a free-standing (100) film of 2 cation layers cut from polar orthorhombic (Pca21) Hf0.5Zr0.5O2, polar axis c, Hf and Zr in alternate planes, with 2 × (O replaced by 2 F) on each face per 26 Å² cell by HSE06 on r²SCAN+rVV10 geometries (remark: not checked against measurements; the k-mesh can miss a band edge) => IE (positive polar face) 10.69 eV, E_vac − E_VBM at the negative polar surface 10.64 eV, Eea (positively polarised face) 4.45 eV, Eea (negatively polarised face) 4.40 eV, calculated Eg (counting any surface states) 6.24 eV
vacuum-separated HfO2 (011) slab containing 8 cation planes and constructed from the non-centrosymmetric orthorhombic structure (space group Pca2_1), polar c axis, F⁻ adsorption on the positive face and H⁺ adsorption on the negative face, 1 of each per 37 Å² surface cell by HSE06 on r²SCAN+rVV10 geometries (remark: not checked against measurements; sensitive to the arrangement of H; the k-mesh can miss a band edge) => IE (positive polar face) 8.99 eV, E_vac − E_VBM at the negative polar surface 6.25 eV, Eea (positively polarised face) 4.05 eV, Eea (negatively polarised face) 1.31 eV, calculated Eg (counting any surface states) 4.94 eV
free-standing (112) slab of tetragonal (P42/nmc) ZrO2 with 8 cation layers, top and bottom surfaces each with 3 O swapped for as many NH per 37 Å², Miller indices of the 3.6 × 3.6 × 5.2 Å cell by HSE06 on r²SCAN+rVV10 geometries (remark: not checked against measurements; sensitive to the arrangement of H; the k-mesh can miss a band edge) => ionisation potential averaged over the two faces 5.20 eV, electron affinity averaged over both surfaces 0.88 eV, calculated Eg (counting any surface states) 4.32 eV